Simulation summary

| Formula | System | Method | Remark | Result |
|---|---|---|---|---|
| Si0.5Ge0.5(100)-(2×1), with one H on each dimer atom, after adsorbing 1.6 O per nm² | reaction H2O(g) → O(surface) + H2(g), 1.23 nm² cell | RPBE//r²SCAN+rVV10 | r2SCAN+rVV10 missed its lab check on metals; a rebuilt layer, which a real surface needn't reach; one random arrangement of the alloy | average ΔE of reaction over the coverage range from zero to the present coverage -0.67 eV |
| initially clean Ge(100)-p(2×2) with buckled dimers after adsorption of 9.4 N atoms per nm² | reaction NH3(g) → N(surface) + 3/2 H2(g), 1.28 nm^2 surface supercell | HSE06//r²SCAN+rVV10 | r2SCAN+rVV10 missed its lab check on metals; a rebuilt layer, which a real surface needn't reach | average ΔE of reaction over the coverage range from zero to the present coverage 1.38 eV |
| Si(111), H-capped at every top Si atom, with F in place of 7.8 H per nm² | reaction H(surface) + HF(g) → F(surface) + H2(g), 1.15 nm^2 surface supercell | rev-vdW-DF2//r²SCAN+rVV10 | r2SCAN+rVV10 missed its lab check on metals | average ΔE of reaction over the coverage range from zero to the present coverage -0.93 eV; mean reaction energy between 5.2 nm⁻² and this coverage -0.88 eV |
| initially bare Ir(111), after adsorbing 7.9 N per nm² | reaction N(g) → N(surface), 0.76 nm² cell | r²SCAN+rVV10 | this method missed its lab check | average ΔE of reaction over the coverage range from zero to the present coverage -4.69 eV |